At the scalar-relativistic r²SCAN level, a pair of neutral Ti and V atoms in vacuum (lowest electronic state found, unrestricted calculation) shows an expectation value of S² (0.5 Å apart) of 0.76, an expectation value of S² (0.6 Å apart) of 0.75, an expectation value of S² (0.7 Å apart) of 0.75, an expectation value of S² (0.8 Å apart) of 0.75, an expectation value of S² (0.9 Å apart) of 0.75 and an expectation value of S² (1 Å apart) of 0.75.
According to scalar-relativistic r²SCAN, a pair of neutral Zr and Cd atoms in vacuum (lowest electronic state found, unrestricted calculation) has an expectation value of S² (2.2 Å apart) of 6.01, an expectation value of S² (2.4 Å apart) of 6.01, an expectation value of S² (2.6 Å apart) of 6.01 and an expectation value of S² (2.8 Å apart) of 6.01.